DFT results

TiSn4S5Se5, P_S defect (site 1 of 5) in a sheet, 1-in-10 replacement
functional: r²SCAN+rVV10
computed largest gap near EF: 0.456 eV
computed E_gap (HOMO-LUMO): 0.000 eV

monoclinic AsNbO4 in P21, As_i× defect, 24-atom supercell
functional: GW (G0W0@r²SCAN)
computed largest gap near EF: 2.038 eV
computed E_gap (HOMO-LUMO): 2.038 eV

trigonal SrInP in P3m1
functional: HSE06
computed largest gap near EF: 0.967 eV
computed E_gap (HOMO-LUMO): 0.967 eV

RbNaAgSb in P21/m
functional: HSE06
computed largest gap near EF: 1.083 eV
computed E_gap (HOMO-LUMO): 1.083 eV